Computed values

crystal	system	theory	remark	result
Hf0.5Zr0.5O2:Sc (Pca2₁, 6.25% cation-site substitution, 1.56% of O sites vacant for charge balance)	film constrained in plane to the (001) net of the polar phase, biaxially strained by 0%, own lowest-energy orientation, alloy modeled by one Hf15Zr15Sc2O63 SQS	HSE06 on r2SCAN+rVV10 geometries	not checked against measurements	energy relative to the polar Pca21 film 0.0 meV per formula unit
F-adsorbed NiSi(010) (7.1 atoms/nm² on the bare surface, Pnma setting with b shortest)	1.13 nm^2 surface supercell	RPBE//r2SCAN+rVV10	a rebuilt layer, which a real surface needn't reach; the starting surface has a lower form	work function 5.88 eV; change in work function from the unmodified surface 1.33 eV